DFT results

Task: estimate the r²SCAN+rVV10 result for one He atom in amorphous organosilicate dielectric (SiCOH) averaging 0.67 methyl groups per silicon atom (simulated as Si27C18O45H54) (guest stationary in the most stable position of one cell, its centre 2.35 Å from the nearest atom of the empty glass, nearest guest–host pair He–H at 2.47 Å) (remark: the glass is a bond-switching model).
Answer: net Bader charge of the helium atom -0.01 e, maximum displacement d_max of any glass atom 0.12 Å and energy cost of deforming the glass 0.00 eV

Task: estimate the RPBE//r²SCAN+rVV10 result for the etch step HCl(g) → Cl (on 2 Zr) + H (on 1 O) (HCl splitting its H-Cl bond, starting over Zr and O) on bare (001) surface of monoclinic ZrO2 (simulation cell of 1.07 nm²) (remark: not checked against measurements; the surface is metastable, as it has a lower form).
Answer: E(product) − E(separated reactants) -0.80 eV

Task: estimate the r²SCAN result for InGaZnO4 (R3m) with Ta on 25% of the Zn sites (3.1×10²¹ cm⁻³) (crystal with Ga and Zn in separate layers, periodic array of neutral dopants, at the undoped r2SCAN lattice, site symmetry m, no spin-orbit coupling) (remark: the same calculation in HSE06 missed its lab check; another form is close in energy, and other methods may prefer it).
Answer: rigid-band blue shift of the absorption edge of the undoped host at the same electron density 2.686 eV, optical mass m_opt of the unperturbed host bands filled to the same electron concentration 0.797 m_e and unscreened plasmon energy of the undoped host at matched electron density in the rigid-band approximation (RBA) 3.26 eV

Task: estimate the dielectric-dependent r²SCAN hybrid on r²SCAN geometries result for the intrinsic Frank partial in cubic boron nitride (F-43m) (partial with b = 1/3⟨111⟩ bounding a (111) stacking fault, ξ ∥ ⟨110⟩, lowest-energy core of those found, dipole supercell with cores 12 Å apart) (remark: not checked against measurements; the cell has little or no gap, so it may not be converged; a split core, whose energy depends on the cell; an electronic state is unsure).
Answer: total energy per unit length of dislocation line, E_core + Eel + ESF, B/N core average 3.837 eV/Å

Task: estimate the r²SCAN+rVV10 result for the reaction OH* + nPrCOOH → C4H7O2* + H2O (nPrCOOH = butanoic acid) on SiOCH, modeled as methylated amorphous SiO2 with 2.8 Si-CH3 and 1.4 OH per nm² (A = 1.45 nm² per cell) (remark: one patch of a glass that a learned potential made; the slab may have a lower form).
Answer: newly formed Si-O bond length in the product 1.66 Å

Task: estimate the PBE0-D3(BJ)//ωB97X-D3(BJ) result for the gas-phase dissociative ionization e⁻ + GaMe2(Me-amd) → GaMe(Me-amd)⁺ + CH3 + 2 e⁻ (Me-amd: N,N'-dimethylacetamidinato) (remark: not checked against measurements).
Answer: thermochemical threshold at 0 K 8.34 eV

Task: estimate the LDA result for GaN in the wurtzite structure ((0001) film with εxx = εyy = -3% in the film plane, single domain) (remark: not checked against measurements).
Answer: second-order elastic constant C11 417 GPa, second-order elastic constant C12 186 GPa, second-order elastic constant C13 117 GPa, second-order elastic constant C33 480 GPa and second-order elastic constant C44 90 GPa

Q: What does r²SCAN+rVV10 give for polar orthorhombic (Pca21) HfO2 with Y on 6.25% of the cation sites, Ti on 3.12% of the cation sites and compensating vacancies on 1.56% of the O sites (stress-free, one quasi-random Hf29Y2TiO63 cell, uniform polarization reversal with oxygen crossing the cation planes, through Pbcm)?
A: The V‡ per cation site is 32.82 Å^3 and the calculated bandgap energy (at the transition state) is 3.2 eV.

Q: What does scalar-relativistic r²SCAN give for an isolated Ca⁰–Co⁰ atom pair (most stable electronic state found, plus sign indicates excess positive charge on the Co side)?
A: The dipole moment at a separation of 1.1 Å is -3.32 D, the dipole moment at a separation of 1.2 Å is -3.93 D, the dipole moment at a separation of 1.3 Å is -4.36 D, the dipole moment at a separation of 1.4 Å is -4.60 D, the dipole moment at a separation of 1.5 Å is -4.67 D and the dipole moment at a separation of 1.6 Å is -4.67 D.

Task: estimate the r²SCAN-D4//PBE0-D3(BJ) result for the gas-phase reaction BH2F → BH + HF (remark: not checked against measurements; the program warned about an electronic state).
Answer: ΔH_rxn at 298 K 512.0 kJ/mol

Q: What does rev-vdW-DF2 give for Al adatom on a free-standing 1H-TaS2 monolayer with a V_S2 column vacancy (top and bottom S of the same column missing) (remark: the same calculation in r2SCAN+rVV10 missed its lab check)?
A: The adsorption energy at the most stable site, relative to the isolated atom (positive = bound) is 3.71 eV, the penetration transition-state energy vs. free atom is -1.72 eV, the relative energy of the deepest site (zero: Al atom in its bulk) is -0.37 eV, the transition-state energy for passing through the sheet, relative to bulk Al is 1.62 eV, the lowest-energy-site energy with respect to an adatom on the pristine monolayer is -0.28 eV and the relative energy of the pass-through transition state (zero: adatom on pristine sheet) is 1.71 eV.

Q: What does harmonic transition-state theory on r²SCAN+rVV10//rev-vdW-DF2 give for CH2OH(ads) → HCHO(ads) + H(ads) on Al-terminated θ-phase CuAl2(001) (remark: the same calculation in rev-vdW-DF2 missed its lab check on barriers)?
A: The log10 k_fwd (s⁻¹) at 200 °C is 9.0, the log10 k_fwd (s⁻¹) at 300 °C is 9.6, the log10 k_fwd (s⁻¹) at 400 °C is 10.1 and the log10(k_rev/s⁻¹) at 300 °C, per site at unit coverages is -1.2.